Simulation summary

- Mn2CoS2O4 (Cm), [010] axis strained uniaxially by -1.6%: r2SCAN+rVV10 total magnetic moment per atom 0.72 μB/atom